First-principles data

Crystal; Symmetry; Case; Functional; Remark; Result
ZrSi2; Cmcm; Sn migration by the vacancy mechanism, on Si's site, paired with a vacancy of Si, axes c < a < b; DFT-r2SCAN; -; "Bader charge of Sn (in the lowest state) -0.32 e; magnetic moment of Sn (in the lowest state) 0 μB; relaxation volume (in the lowest state) 4.6 Å³; shortest Sn-Si distance (in the lowest state) 2.70 Å; shortest Sn-Zr distance (in the lowest state) 2.90 Å"
NbC; Fm-3m; one excess Sn atom, on a C site, having kicked out the C atom; DFT-r2SCAN; -; "Bader charge of Sn -0.16 e; magnetic moment of Sn 0 μB; relaxation volume 28.9 Å³; shortest Sn-C distance 2.10 Å; shortest Sn-Nb distance 2.56 Å"
MoC; P-6m2; vacancy-assisted tin migration, substituting for C, as a complex with a vacant C site; DFT-r2SCAN; -; "Bader charge of Sn (at the transition state) 0.01 e; magnetic moment of Sn (at the transition state) 0 μB; relaxation volume (at the transition state) 20.1 Å³; shortest Sn-Mo distance (at the transition state) 2.41 Å; shortest Sn-C distance (at the transition state) 2.84 Å"
amorphous Zr41Si11N48 with one added Sn atom; -; seeded in the largest open-volume sites and relaxed, site-averaged; DFT-r2SCAN; a learned potential made the glass; "Bader charge of Sn (at the easiest hop's saddle) -0.43 e; Bader volume of Sn (at the easiest hop's saddle) 26.7 Å³; magnetic moment of Sn (at the easiest hop's saddle) 0 μB; distance from Sn to its nearest atom (at the easiest hop's saddle) 2.48 Å"
TiN; Fm-3m; Sn_i diffusion; DFT-r2SCAN; -; "Bader charge of Sn (at the transition state) 1.21 e; magnetic moment of Sn (at the transition state) 0 μB; relaxation volume (at the transition state) 33.1 Å³; shortest Sn-N distance (at the transition state) 2.00 Å; shortest Sn-Ti distance (at the transition state) 2.30 Å"
Ti2CN; I4_1/amd; one excess Sn atom, ordered alloy, substitutional on the N sublattice via kick-out of the host N; DFT-r2SCAN; -; "Bader charge of Sn -0.29 e; magnetic moment of Sn 0 μB; relaxation volume 30.0 Å³; shortest Sn-C distance 2.15 Å; shortest Sn-Ti distance 2.45 Å"
hydroxylated rutile SnO2(110), 4.7 OH_t and 4.7 OH_b per nm²; -; "surface Sn atom (bonded to 5 O, and to O of the adsorbate; 2.0 Å below the adsorbate-free surface's top heavy atom) beside the adsorbed product of the step OH* + MeSO3H → O3SMe* + H2O, surface coverage 0.78 nm⁻²"; r2SCAN on r2SCAN+rVV10 geometries; the product may have lower forms; "Bader charge of Sn (ground state) 2.60 e; Bader charge of Sn (with the core hole, counting its charge) 2.92 e"
amorphous Ti47N33O20 with one added Sn atom; -; seeded in the largest open-volume sites and relaxed, site-averaged; DFT-r2SCAN; a learned potential made the glass; "Bader charge of Sn (at the easiest hop's saddle) -0.29 e; Bader volume of Sn (at the easiest hop's saddle) 25.9 Å³; magnetic moment of Sn (at the easiest hop's saddle) 0 μB; distance from Sn to its nearest atom (at the easiest hop's saddle) 2.37 Å"
interstitial Sn in organosilicate glass (SiCOH), CH3/Si = 1/3; -; charge state 0, averaged over the lowest-energy site in each cell; DFT-r2SCAN; the glass is a bond-switching model; "Bader charge of Sn 0.93 e; net spin moment 0.0 μB"
Rh; Fm-3m; cleavage fracture on a (111) plane decorated with Sn_Rh substitutional defects, tin sheet concentration 4.0/nm², equivalent to 1 in every 4 primitive planar cells, neutral supercell, split at an interlayer distance of 2.19 Å and then relaxed, Sn on the exposed face; DFT-r2SCAN; -; "Bader charge of Sn 0.67 e; shortest Sn-Rh distance 2.721 Å; height of Sn above the outermost host atom 0.43 Å"
adsorbate-free Cu(111); -; Sn atom (bonded to 4 O, and to Cu of the surface) of intact adsorbed Sn(OMe)4, surface coverage 1.14 nm⁻²; r2SCAN on r2SCAN+rVV10 geometries; partly dissociated, with a bond stretched by over 18%; "Bader charge of Sn (ground state) 1.71 e; Bader charge of Sn (with the core hole, counting its charge) 1.88 e; adsorbate's gain of Bader electrons with the core hole (which overstates the charge transfer) 0.77"